{"compound": "monoclinic zirconia", "space_group": "P21/c, no. 14", "system": "vacancy-Ge pair (VO–GeZr), charge -1, spin 1/2, on the O site with 3 Zr at a mean 2.09 Å, about C1 symmetry, nucleus: O with 3 Zr at 2.08 to 2.16 Å, 2.97 Å from the atom with the most spin", "method": "hybrid DFT (HSE06)", "site-projected net spin of p character (PAW sphere) [electrons]": 0.005}
{"compound": "monoclinic hafnium oxide", "space_group": "P21/c, no. 14", "system": "Sc-Lu pair (ScHf–LuHf), charge -1, spin 1/2, about C1 symmetry, nucleus: O with 2 Hf at 2.03 to 2.12 Å and 1 Sc at 2.06 Å, 2.73 Å from the atom with the most spin", "method": "hybrid DFT (HSE06)", "remark": "this charge is never the stable one", "site-projected net spin of p character (PAW sphere) [electrons]": 0.050}
{"compound": "HfZrO4", "space_group": "Pc", "system": "La on Zr's site next to Ti on Hf's site, polar orthorhombic phase, Hf and Zr in alternate (001) planes, charge 0, spin 1/2, about C1 symmetry, nucleus: O with 1 O at 2.13 Å, 1 Hf at 2.14 Å, 2 Zr at 2.17 to 2.22 Å and 1 Ti at 2.59 Å, with the most spin", "method": "hybrid DFT (HSE06)", "remark": "a lower, rearranged state exists", "site-projected net spin of p character (PAW sphere) [electrons]": 0.459}
{"compound": "ZrSiO4", "space_group": "I41/amd", "system": "Al on Si's site next to N on O's site, charge +3, spin 1/2, about C1 symmetry, nucleus: N with 1 O at 1.16 Å, part of the defect and with the most spin", "method": "hybrid DFT (HSE06)", "site-projected net spin of p character (PAW sphere) [electrons]": 0.496}
{"compound": "wurtzite aluminum nitride", "space_group": "P63mc, no. 186", "system": "H-Ge pair (H_i–Ge_Al), charge +1, spin 1/2, about Cs symmetry, nucleus: N with 4 Al at 1.89 to 1.93 Å and 1 H at 2.10 Å, 2.1 Å from the atom with the most spin", "method": "hybrid DFT (HSE06)", "remark": "this charge is never the stable one", "site-projected net spin of p character (PAW sphere) [electrons]": 0.047}
{"compound": "monoclinic gallium oxide", "system": "Zr-Be pair (ZrGa–BeGa), charge +1, spin 1/2, on the Ga site with 4 O at a mean 1.84 Å and the Ga site with 6 O at a mean 2.00 Å, about C1 symmetry, nucleus: Be with 4 O at 1.60 to 1.87 Å, part of the defect, 1.87 Å from the atom with the most spin", "method": "hybrid DFT (HSE06)", "site-projected net spin of p character (PAW sphere) [electrons]": -0.005}
{"compound": "cubic boron nitride", "system": "Co on the B site (CoB), charge 0, spin 1, about Cs symmetry, nucleus: N with 3 B at 1.51 to 1.55 Å and 1 Co at 1.78 Å, 1.78 Å from the atom with the most spin, mean of 2 alike", "method": "hybrid DFT (HSE06)", "site-projected net spin of p character (PAW sphere) [electrons]": 0.035}
{"compound": "hexagonal germanium dioxide", "system": "Y on the Ge site (YGe), charge 0, spin 1/2, about C1 symmetry, nucleus: O with 1 Ge at 1.81 Å and 1 Y at 2.48 Å, with the most spin", "method": "hybrid DFT (HSE06)", "remark": "a lower, rearranged state exists", "site-projected net spin of p character (PAW sphere) [electrons]": 0.725}
{"compound": "alpha-alumina", "space_group": "R-3c, no. 167", "system": "vacancy-Zn pair (VO–ZnAl), charge +2, spin 1/2, about C1 symmetry, nucleus: O with 3 Al at 1.87 to 2.02 Å and 1 Zn at 2.00 Å, with the most spin", "method": "hybrid DFT (HSE06)", "site-projected net spin of p character (PAW sphere) [electrons]": 0.179}
{"compound": "wurtzite zinc oxide", "space_group": "P63mc, no. 186", "system": "N-Ag pair (NO–AgZn), charge -1, spin 1/2, about C3v symmetry, nucleus: N with 3 Zn at 1.92 Å and 1 Ag at 2.14 Å, part of the defect and with the most spin", "method": "hybrid DFT (HSE06)", "site-projected net spin of p character (PAW sphere) [electrons]": 0.382}
{"compound": "hexagonal gallium nitride", "system": "Li-Fe pair (Li_i–Fe_Ga), charge +1, spin 5/2, about Cs symmetry, nucleus: N with 3 Ga at 1.94 to 1.95 Å and 1 Fe at 1.96 Å, 1.96 Å from the atom with the most spin, mean of 2 alike", "method": "hybrid DFT (HSE06)", "site-projected net spin of p character (PAW sphere) [electrons]": 0.105}
{"compound": "α-quartz silica", "space_group": "P3221, no. 154", "system": "Sn-S pair (SnSi–SO), charge +1, spin 1/2, about C1 symmetry, nucleus: O with 2 Si at 1.61 to 1.62 Å, 2.99 Å from the atom with the most spin", "method": "hybrid DFT (HSE06)", "site-projected net spin of p character (PAW sphere) [electrons]": 0.012}
{"compound": "sinoite (disilicon dinitride oxide)", "system": "C-C pair (CN–CN), charge 0, spin 1, about C1 symmetry, nucleus: O with 2 Si at 1.62 Å, 2.77 Å from the atom with the most spin", "method": "hybrid DFT (HSE06)", "site-projected net spin of p character (PAW sphere) [electrons]": 0.020}